Calculated properties

With AM05, we obtain for Hf4NbMoC5N (space group P1) (remark: doubtful: it includes the strain energy of another functional's geometry) an E<sub>mix</sub> (ref. Hf<sub>4</sub>NbMoN<sub>6</sub> and Hf<sub>4</sub>NbMoC<sub>6</sub>, both Amm2) of 2.254 meV per atom. Calculations on MoNbHf<sub>4</sub>C<sub>2</sub>N<sub>4</sub> (space group P1, triclinic) with HISS+SOC (remark: doubtful: it includes the strain energy of another functional's geometry) yield an E<sub>mix</sub> (ref. Hf<sub>4</sub>NbMoN<sub>6</sub> and Hf<sub>4</sub>NbMoC<sub>6</sub>, both Amm2) of -5.527 meV per atom.